Calculated properties

* Tl3OCl in P63/mmc, hexagonal: HSE theoretical least direct gap 1.99 eV, theoretical band gap with spin-orbit coupling 1.78 eV, theoretical least direct gap with spin-orbit coupling 1.78 eV
* C30H48O in P1: r2SCAN+rVV10 theoretical least direct gap 4.14 eV
* AgBi2CuO2Se2 in P-4m2, tetragonal: r²SCAN theoretical least direct gap 0.81 eV, theoretical band gap with spin-orbit coupling 0.39 eV
* K4ZnSi2O7 in P-1, triclinic: r²SCAN theoretical least direct gap 3.50 eV
* SrNiRu2O8 in C2/m, monoclinic: HSE theoretical least direct gap 2.13 eV
* CsRb2Cu3As2 in R-3m, rhombohedral: r2SCAN+rVV10 theoretical least direct gap 1.49 eV
* Li2EuGeSe2S2 in C2, monoclinic: HSE theoretical least direct gap 2.04 eV
* Dy2OSeF2 in P63/m, hexagonal: HSE (remark: 4f levels left out) theoretical least direct gap 3.85 eV